DFT results

formula, case, method, remark, "change in ionisation energy from the bare film (from the bulk band edge, mean of both faces) [eV]"
a free-standing (001) film of 6 cation layers cut from antipolar orthorhombic (Pbca) HfO2, "indexed on a 10.0 × 5.2 × 5.0 Å cell, with 2 × (O replaced by NH) on each face per 52 Å² cell", r2SCAN+rVV10, not checked against measurements; the bare film is only metastable; sensitive to the arrangement of H, -1.05